{"compound": "(N_O + F) near the a-SiO2/a-InGaZnO4 interface (model 2)", "system": "3.5 Å into the amorphous InGaZnO4 from interface 1", "method": "HSE06", "remark": "one site in one model; the glass itself may hold the carrier; includes a wider rearrangement of the stack; an unsure charge correction; this method missed its lab check", "transition level above valence band of amorphous InGaZnO4 (+6/+4) [eV]": 0.65}